Simulation summary

- C on O's site near the interface of amorphous Al2O3 on bixbyite In2O3(001), 6.2 Å into the bixbyite In2O3 from interface 1: DFT-HSE06 (remark: one site in one model; a nearby site is lower; a lower state of another sort isn't counted; includes a wider rearrangement of the stack; an unsure charge correction; its depth differs with its charge; this method missed its lab check) charge-transition level (+6/+4) above the valence band edge of bixbyite In2O3 2.45 eV